Simulation summary

* A-type lanthanum oxide, Fe(La) center: r2SCAN with HSE06 band edges (remark: a further charge may be stable; a charge may not be stable; this method missed its lab check) lowest stable charge state -3 e
* tetragonal rutile tin dioxide, Pt(Sn) center: HSE06 lowest stable charge state 0.00 e
* InAl3P4 (space group P-43m, #215), Ni(Al) center, chemically ordered alloy: DD-RSH-CAM (remark: this method missed its lab check) lowest stable charge state -1 e
* ScAl7N8 (space group Cm, #8), Pt(Sc) center, chemically ordered alloy: r2SCAN with HSE06 band edges (remark: a further charge may be stable) lowest stable charge state -3 e